1. Sn12Au4Ba in Im-3: r²SCAN density of states at the Fermi energy including spin-orbit interaction 0.34 per eV per atom
2. Pt3MnLa2Si4 in P-4m2: r²SCAN density of states at the Fermi energy including spin-orbit interaction 0.38 per eV per atom, cohesive energy including spin-orbit coupling 5.58 eV atom⁻¹
3. AlAu2Mg6 in Immm: r²SCAN density of states at the Fermi energy including spin-orbit interaction 0.29 per eV per atom
4. Ta9Ir2S6 in P-62m: r²SCAN density of states at the Fermi energy including spin-orbit interaction 0.31 per eV per atom, cohesive energy including spin-orbit coupling 6.64 eV atom⁻¹
5. HfU3Tl3S8 in R-3m: r²SCAN+rVV10 density of states at the Fermi energy including spin-orbit interaction 0.21 per eV per atom
6. Ta2Ge in I4/mcm: r²SCAN density of states at the Fermi energy including spin-orbit interaction 0.49 per eV per atom
7. Al5PtV6 in Immm: r²SCAN density of states at the Fermi energy including spin-orbit interaction 0.35 per eV per atom, cohesive energy including spin-orbit coupling 4.71 eV atom⁻¹
8. ordered Hf0.5Ti0.5Si in Pmn21: r²SCAN density of states at the Fermi energy including spin-orbit interaction 0.22 per eV per atom, cohesive energy including spin-orbit coupling 5.81 eV atom⁻¹
9. Sn3PtSr in I4mm: r²SCAN density of states at the Fermi energy including spin-orbit interaction 0.31 per eV per atom
10. MgZr2Ir2 in P4/mbm: r²SCAN density of states at the Fermi energy including spin-orbit interaction 0.69 per eV per atom, cohesive energy including spin-orbit coupling 5.87 eV atom⁻¹
11. Ag3Pt in Pm-3m: r²SCAN density of states at the Fermi energy including spin-orbit interaction 0.30 per eV per atom
12. L10 ZnPt: r²SCAN density of states at the Fermi energy including spin-orbit interaction 0.30 per eV per atom, cohesive energy including spin-orbit coupling 3.87 eV atom⁻¹